Simulation summary

Task: estimate the PBE+U result for orthorhombic Sr₃MgNi₄O₈ (Pmmm, no. 47).
Answer: volume 13.1 Å³/atom

Q: What does rev-vdW-DF2 give for Ge2BiSbTe5 (R3m)?
A: The volume is 31.3 Å³/atom.

Task: estimate the PBE result for tetragonal TlReS₄ (I4₁/amd, no. 141) (at 3 GPa).
Answer: volume 27.4 Å³/atom

Task: estimate the WC result for Pt2Al3 (P-3m1) (at 15 GPa).
Answer: volume 14.9 Å³/atom